Calculated properties

1. Pnnm CaBr2(100) on C2/m BiSe2(10-1): r2SCAN+rVV10 work of separation 0.529 J/m2, shortest film–substrate distance 2.90 Å, interface dipole (ID) 1.25 eV
2. cubic SrO(100) grown on orthorhombic RuP2(101): r2SCAN+rVV10 work of separation 1.07 J/m2, shortest film–substrate distance 1.73 Å, interface dipole (ID) -3.48 eV